Computed values

| compound | case | theory | remark | ΔE_vac (P+ surface minus P− surface) [eV] |
|---|---|---|---|---|
| unsupported 6-cation-layer (001) slab cleaved from ferroelectric o-ZrO2 (Pca21) | polar axis c, with 4 H2O taken up on each face and 1 × (H⁺ taken off on the positive face and H⁺ added on the negative face) per 27 Å² cell | r2SCAN+rVV10 | not checked against measurements; some molecules are loosely bound and turn easily; sensitive to the arrangement of H | -0.23 |
| unsupported 6-cation-layer (001) slab cleaved from ferroelectric o-Hf0.5Zr0.5O2 (Pca21) | polar axis c, Hf and Zr in alternate planes, with 1 × (O replaced by N on the positive face and H⁺ added on the negative face) per 26 Å² cell | r2SCAN on r2SCAN+rVV10 geometries | not checked against measurements; sensitive to the arrangement of H | 1.53 |
| unsupported 2-cation-layer (111) slab cleaved from ferroelectric o-HfO2 (Pca21) | polar axis c, with 1 × (OH⁻ added on the positive face and H⁺ added on the negative face) per 45 Å² cell | r2SCAN on r2SCAN+rVV10 geometries | not checked against measurements; sensitive to the arrangement of H | 0.77 |